Calculations on Ge_{Al}–Ca_{Al} in alpha-aluminium oxide (R3̄c) (charge +1, spin 1/2, about C1 symmetry, nucleus: Ca with 6 O at 2.06 to 2.37 Å, part of the defect, 4.08 Å from the atom with the most spin) with HSE06 yield a ⁴³Ca quadrupolar coupling constant C_Q of -5.39 MHz, a quadrupolar asymmetry parameter η_Q of 0.57, a net unpaired spin inside the atomic Voronoi polyhedron of 0.015 electrons, an atomic s spin population ρ_s (PAW sphere) of 0.003 electrons, a p-projected spin magnetization within the atom's PAW sphere of 0.006 electrons and a d-projected spin magnetization within the atom's PAW sphere of 0.009 electrons.
With DD-PBE0 on HSE06 geometries, we obtain for Ca on Ga's site next to Fe on Ga's site in beta-Ga2O3 (C2/m) (charge -1, spin 5/2, on the Ga site with 6 O at a mean 2.00 Å and the Ga site with 6 O at a mean 2.00 Å, about C1 symmetry, nucleus: Ca with 6 O at 2.16 to 2.31 Å, part of the defect, 3.08 Å from the atom with the most spin) a ⁴³Ca quadrupolar coupling constant C_Q of -2.83 MHz and a net unpaired spin inside the atomic Voronoi polyhedron of 0.000 electrons.
Calculations on Sc_{Al}–Ca_{Al} in w-aluminium nitride (charge 0, spin 1/2, about C1 symmetry, nucleus: Ca with 4 N at 2.18 to 2.23 Å, part of the defect, 2.23 Å from the atom with the most spin) with PBEsol on HSE06 geometries yield a ⁴³Ca quadrupolar coupling constant C_Q of -3.52 MHz and a net unpaired spin inside the atomic Voronoi polyhedron of 0.046 electrons.